Simulation summary

## Hf2ZrScAl6 in C2
DFT-r2SCAN results
mean distance from Zr to its 13 nearest neighbours: 3.096 Å
mean distance from Sc to its 13 nearest neighbours: 3.098 Å